r2SCAN gives an O vacancy near the interface of amorphous Al2O3 on β-Ga2O3(-201) (0.7 Å into the amorphous Al2O3 from interface 2, at a site bonded to 2 Al + 2 Ga) (remark: one site in one model; a metastable level in HSE06; the same calculation in HSE06 missed its lab check) a (+1/0) charge transition level above the VBM of β-Ga₂O₃ of 2.83 eV.